Cs2AgSbBr6 double perovskite in Fm-3m by r²SCAN+rVV10 => net magnetization 0.00 μB/atom